Calculated properties

Compound & Symmetry & System & Functional & Remark & Result \\
\hline
Si2 Ta1 & P6$_{2}$22 & V_Ta–O complex, O at a site neighboring 3 Si & RPBE on rescaled r2SCAN geometries & not checked against measurements & binding energy of interstitial oxygen to the vacancy excluding ZPE (positive for attraction) 1.75 eV; energy released when the vacancy captures an interstitial O atom (positive if exothermic, with r²SCAN zero-point correction) 1.75 eV \\
Ni1 Si1 & Pnma & V_Ni–O complex, O at a site neighboring 3 Si & r²SCAN & not checked against measurements & binding energy of interstitial oxygen to the vacancy excluding ZPE (positive for attraction) 2.17 eV; interstitial O–vacancy binding energy including zero-point energy (positive = attractive) 2.17 eV \\